Computed values

With DFT-r2SCAN, we obtain for AgIrF6 (P42/mcm) a density of 6.17 g/cm³, an energy above competing phases of 12 meV/atom and a cohesive energy of 3.50 eV/atom.
Calculations on BiIrSe2S (Pnma) with r2SCAN+rVV10 yield a density of 8.98 g/cm³, an energy above competing phases of 35 meV/atom and a cohesive energy of 4.15 eV/atom.
With r2SCAN+rVV10, we obtain for LaTaO4 (Cmc21) a density of 7.86 g/cm³ and a cohesive energy of 7.56 eV/atom.
Calculations on InTaO3 (Fd-3m) with DFT-r2SCAN yield a density of 7.71 g/cm³, an energy above competing phases of 58 meV/atom, a cohesive energy of 6.21 eV/atom and a states at Fermi level of 0.05 per eV per atom.